DFT results

bare Rh(111) surface, surface Rh atom (bonded to 9 Rh, and to Cl and Al of the adsorbate; 0.1 Å above the adsorbate-free surface's top heavy atom) beside intact adsorbed AlMeCl2, at a coverage of 1.01/nm² by RPBE ΔSCF on r2SCAN+rVV10 geometries (remark: its lab check passed, but had no case like this) => Rh 3d5/2 BE (vs. EF, one-point calibration to experiment) 306.97 eV, Rh 3d5/2 CLS relative to the substrate component -0.25 eV